Simulation summary

PBEsol predicts that orthorhombic Hg2Cd2S3Se (Pmm2) has an onset of strong absorption (10 per μm) of 1.847 eV. mBEEF gives cubic MgTe (Fm-3m) (under uniaxial strain of +1% in the [001] direction) an onset of strong absorption (10 per μm) of 2.959 eV, a reflectance at 589 nm of 25.99 %, a refractive index at 589 nm of 3.080, an extinction coefficient at 589 nm of 0.000, a refractive index at 193 nm of 1.723 and an extinction coefficient at 193 nm of 2.770. PBEsol predicts that InSe (P41212) has an onset of strong absorption (10 per μm) of 1.786 eV, a reflectance at 589 nm of 41.30 %, a refractive index at 589 nm of 3.975, an extinction coefficient at 589 nm of 1.530, a refractive index at 193 nm of 1.344 and an extinction coefficient at 193 nm of 1.635. PBEsol gives monoclinic Mg3ZnS3Te (Pm) an onset of strong absorption (10 per μm) of 3.353 eV, a reflectance at 589 nm of 19.41 %, a refractive index at 589 nm of 2.575, an extinction coefficient at 589 nm of 0.013, a refractive index at 193 nm of 2.052 and an extinction coefficient at 193 nm of 1.883. TASK predicts that monoclinic AlBiO3 (C2/m) (biaxially strained by +2% in the (001) plane) has an onset of strong absorption (10 per μm) of 4.521 eV, a reflectance at 589 nm of 12.85 %, a refractive index at 589 nm of 2.117, an extinction coefficient at 589 nm of 0.000, a refractive index at 193 nm of 2.551 and an extinction coefficient at 193 nm of 1.181. HSE06 gives FrRbK2Cl4 (P2/m) (on the lattice of CsRbK2Cl4) an onset of strong absorption (10 per μm) of 7.030 eV, a reflectance at 589 nm of 4.796 %, a refractive index at 589 nm of 1.561, an extinction coefficient at 589 nm of 0.000, a refractive index at 193 nm of 1.816 and an extinction coefficient at 193 nm of 0.086. PBEsol predicts that tetragonal Li2LaYS4 (I-4m2) (constrained to the Li2YLuS4 lattice) has an onset of strong absorption (10 per μm) of 2.579 eV, a reflectance at 589 nm of 26.34 %, a refractive index at 589 nm of 3.105, an extinction coefficient at 589 nm of 0.105, a refractive index at 193 nm of 2.442 and an extinction coefficient at 193 nm of 1.732. BEEF-vdW gives orthorhombic ThTlAuSe3 (Cmcm) an onset of strong absorption (10 per μm) of 2.208 eV, a reflectance at 589 nm of 36.44 %, a refractive index at 589 nm of 4.028, an extinction coefficient at 589 nm of 0.260, a refractive index at 193 nm of 1.746 and an extinction coefficient at 193 nm of 1.794.